Formula  Symmetry  System  Method  Volume per atom [Å3/atom]
barium bismuth tantalum oxide Ba2BiTaO6  R-3, no. 148  -  MACE-MPA-0+D3(BJ) (machine-learned potential)  16.0
magnesium zinc oxide MgZn4O5  C2/m, no. 12  -1.5% biaxial strain in the (001) plane  PBEsol  9.5